Calculated properties

PET-OMat-S (machine-learned potential) predicts that Pt<sub>5</sub>PdZn<sub>4</sub> (P4/mmm, No. 123) has a Voigt–Reuss–Hill shear modulus of 60.61 GPa, a polycrystalline Young's modulus (Hill) of 163.2 GPa, an elastic constant C<sub>11</sub> of 278.8 GPa, an elastic constant C<sub>12</sub> of 106.1 GPa, an elastic constant C<sub>13</sub> of 151.6 GPa and an elastic constant C<sub>33</sub> of 214.1 GPa.
PBEsol gives FrGaS<sub>2</sub> (C2/c, No. 15) a lowest optical phonon frequency at Γ (imaginary shown as negative) of 27.32 cm^-1.